## one Cr atom on free-standing monolayer 1H-WS2 with two neighbouring empty S columns, at the transition state for passing through
r2SCAN+rVV10 results
Hirshfeld moment on Cr: 1.71 μB
total spin magnetic moment: 2 μB